Q: What does HSE06 give for Sr2NiPd3As4 (space group P-4m2)?
A: The calculated E_gap is 0.00 eV.

Q: What does HSE06 give for Rb2Be3Se4 (space group Ibam)?
A: The calculated E_gap is 3.87 eV.

Task: estimate the r²SCAN+rVV10 result for C₃₈H₃₆ (space group No. 2).
Answer: calculated E_gap 1.30 eV

Q: What does HSE06 give for Rb₅Se₃ (space group No. 87)?
A: The calculated E_gap is 1.71 eV.

Task: estimate the HSE06 result for Y₂CoRuO₆ (space group No. 14).
Answer: calculated E_gap 1.93 eV

Task: estimate the HSE06 result for TlGaSe₂ (thallium gallium diselenide) (space group No. 140).
Answer: calculated E_gap 0.93 eV
Measurements on TlGaSe2 (C2/c) find a band gap of 1.93 eV.

Task: estimate the HSE06 result for Rb₂Au₃Tl (space group No. 51).
Answer: calculated E_gap 0.00 eV

Task: estimate the HSE06 result for Sn₂VF₆ (space group No. 12).
Answer: calculated E_gap 2.27 eV

Q: What does HSE06 give for Fr₂KCrCl₆ (space group No. 225)?
A: The calculated E_gap is 4.16 eV.

Task: estimate the r²SCAN+rVV10 result for BaSrRhP (space group Amm2).
Answer: calculated E_gap 0.00 eV

Task: estimate the r2SCAN result for Ni₅Al₃Ge₂ (space group No. 63).
Answer: calculated E_gap 0.00 eV

Q: What does HSE06 give for AgAlGeSe₄ (space group No. 82)?
A: The calculated E_gap is 2.49 eV.
Experimentally, AgAlGeSe4 (phase not stated) has a band gap of 2.02 eV.